An In atom (bonded to 5 O; 3.61 Å from the defect) at an O vacancy holding one H (charge -1; as H on metal; the missing O was bonded to 1 In, 1 Ga and 1 Zn; nearest metals Ga at 1.7 Å, Zn at 1.9 Å, Zn at 2.9 Å, In at 3.2 Å and In at 3.6 Å) in low-density a-InGaZnO$_{4}$ model with ρ = 5.24 g·cm⁻³ was studied in r²SCAN (remark: such values missed their lab check, which had only other elements; a learned potential made the glass; it may ionize in a larger cell; metals trap two of the electrons, and in HSE06 such forms are almost never as stable as charge +1), where its QCC C_Q for In-115 equals 229 MHz and its asymmetry parameter of the nuclear quadrupole interaction equals 0.62. (1-ethyl-1,4-cyclohexadiene)(ethylbenzene)ruthenium adsorbed on a full inhibitor layer of trimethoxy(propyl)silane (bound by Si(nPr)(OMe)3 + H* → SiC5H13O2* + CH4O; 2.8 per nm²) on non-crystalline SiO$_{2}$ with 4.1 surface OH groups per square nanometer (1.45 nm² surface unit cell) was studied in HSE06-D3(BJ)//r2SCAN+rVV10 (remark: not checked against measurements; crowded by its periodic images; one patch of a glass that a learned potential made; the slab has a lower form), where its molecular adsorption energy (negative if bound) equals -0.67 eV.